r2SCAN+U predicts that CoO (space group C222_1, No. 20) has a volume magnetization μ_0M of 0.00 T and an energy by which FM order is favored over the best competing order of -56 meV per magnetic atom. r2SCAN+U gives PdNiFr2F6 (space group P4/mmm, No. 123) a volume magnetization μ_0M of 0.00 T and an energy by which FM order is favored over the best competing order of -153 meV per magnetic atom. r2SCAN+U predicts that alpha-Sr2CrO4 (space group I4/mmm) has a volume magnetization μ_0M of 0.00 T and an energy by which FM order is favored over the best competing order of -58 meV per magnetic atom. r2SCAN+U predicts that CoLaO3 (space group Pnma, No. 62) has a volume magnetization μ_0M of 0.40 T and an abs((N_↑ − N_↓)/(N_↑ + N_↓)) at E_F of 100 %. In experiments on CoLaO3 (phase not stated), the saturation moment per atom is 0.12 μB (10 K, tensile-strained epitaxial film on LSAT(110), magnetization curve). DFT (r2SCAN) gives VCoO3 (space group P-1, No. 2) a volume magnetization μ_0M of 0.00 T. DFT (r2SCAN) predicts that Ca2FeN2 (space group C2/m) has a volume magnetization μ_0M of 0.00 T. r2SCAN+U predicts that La4Co3O10 (space group I4/mmm) has a volume magnetization μ_0M of 0.28 T, an abs((N_↑ − N_↓)/(N_↑ + N_↓)) at E_F of 100 % and an energy by which FM order is favored over the best competing order of 42 meV per magnetic atom. DFT (r2SCAN) gives Fe2TlS3 (space group Cmcm, No. 63) a volume magnetization μ_0M of 0.00 T and an energy by which FM order is favored over the best competing order of -525 meV per magnetic atom. r2SCAN+U predicts that Cs2RbCoF6 (space group Fm-3m) has a volume magnetization μ_0M of 0.00 T and an energy by which FM order is favored over the best competing order of -1 meV per magnetic atom. r2SCAN+U gives CoCrO(PO4) (space group C2/c) a volume magnetization μ_0M of 0.00 T and an energy by which FM order is favored over the best competing order of -17 meV per magnetic atom. DFT (r2SCAN) gives ReTiBa2O6 (space group P6_3mc, No. 186) a volume magnetization μ_0M of 0.00 T and an energy by which FM order is favored over the best competing order of -97 meV per magnetic atom. r2SCAN+U gives NaFe11O16 (space group Cm) a volume magnetization μ_0M of 0.57 T and an energy by which FM order is favored over the best competing order of -146 meV per magnetic atom. r2SCAN+U predicts that Fe3O2F5 (space group C2, No. 5) has a volume magnetization μ_0M of 0.00 T and an energy by which FM order is favored over the best competing order of -186 meV per magnetic atom. r2SCAN+U predicts that MnCoF4 (space group P2/m, No. 10) has a volume magnetization μ_0M of 0.79 T and an energy by which FM order is favored over the best competing order of -16 meV per magnetic atom. r2SCAN+rVV10 gives Fe2RbAs2 (space group I4/mmm, No. 139) a volume magnetization μ_0M of 0.00 T and an abs((N_↑ − N_↓)/(N_↑ + N_↓)) at E_F of 0.0 %. r2SCAN+U predicts that Co4Cr16O39 (space group Pmm2) (remark: the magnetic order is undecided) has a volume magnetization μ_0M of 0.54 T and an energy by which FM order is favored over the best competing order of -8 meV per magnetic atom. r2SCAN+U predicts that Co2Rb3O5 (space group Ama2, No. 40) (remark: the magnetic order is undecided) has a volume magnetization μ_0M of 0.06 T and an energy by which FM order is favored over the best competing order of -329.3 meV per magnetic atom. DFT (r2SCAN) predicts that Cs2NaAgCl6 (space group Fm-3m) has a volume magnetization μ_0M of 0.00 T. r2SCAN+U gives Mn3Cu2O8 (space group C2/m, No. 12) a volume magnetization μ_0M of 0.62 T. r2SCAN+U+rVV10 gives Cs2CoCl6 (space group I4/mmm) (remark: the magnetic order is undecided) a volume magnetization μ_0M of 0.00 T. DFT (r2SCAN) gives Ni2Co7Ca3B6 (space group Cmmm, No. 65) a volume magnetization μ_0M of 0.05 T, an abs((N_↑ − N_↓)/(N_↑ + N_↓)) at E_F of 5 % and an energy by which FM order is favored over the best competing order of -8 meV per magnetic atom. DFT (r2SCAN) predicts that Cr5O8 (space group P-1) has a volume magnetization μ_0M of 0.00 T, an abs((N_↑ − N_↓)/(N_↑ + N_↓)) at E_F of 0.0 % and an energy by which FM order is favored over the best competing order of -47 meV per magnetic atom. r2SCAN+U gives CoRbO2 (space group Pnma, No. 62) a volume magnetization μ_0M of 0.00 T and an energy by which FM order is favored over the best competing order of -339 meV per magnetic atom. DFT (r2SCAN) predicts that CuAgCs2F6 (space group Fm-3m, No. 225) has a volume magnetization μ_0M of 0.00 T and an energy by which FM order is favored over the best competing order of -40.3 meV per magnetic atom. DFT (r2SCAN) gives Fe2MnB3 (space group P2_1/c, No. 14) a volume magnetization μ_0M of 1.46 T, an abs((N_↑ − N_↓)/(N_↑ + N_↓)) at E_F of 11 % and an energy by which FM order is favored over the best competing order of 75 meV per magnetic atom. r2SCAN+U predicts that Fe3O4 (space group Imma, No. 74) has a volume magnetization μ_0M of 0.61 T and an energy by which FM order is favored over the best competing order of -178 meV per magnetic atom. Experimentally, Fe3O4 (magnetite, Fd-3m) has a saturation magnetisation of 0.6 T (saturation). DFT (r2SCAN) gives cubic NiSe2 a volume magnetization μ_0M of 0.00 T and an energy by which FM order is favored over the best competing order of -122.4 meV per magnetic atom. r2SCAN+U predicts that Os2MnO6 (space group C2/m, No. 12) has a volume magnetization μ_0M of 0.00 T and an energy by which FM order is favored over the best competing order of -6 meV per magnetic atom. r2SCAN+U predicts that K2Cr3F9 (space group Cm) has a volume magnetization μ_0M of 0.64 T and an energy by which FM order is favored over the best competing order of 20.5 meV per magnetic atom. r2SCAN+U gives VBrCl2 (space group P-1) a volume magnetization μ_0M of 0.00 T and an energy by which FM order is favored over the best competing order of -1 meV per magnetic atom. r2SCAN+U gives MnVO3 (space group Cc) a volume magnetization μ_0M of 0.00 T and an energy by which FM order is favored over the best competing order of -7.6 meV per magnetic atom. DFT (r2SCAN) gives Cu2LiF6 (space group C2, No. 5) a volume magnetization μ_0M of 0.39 T.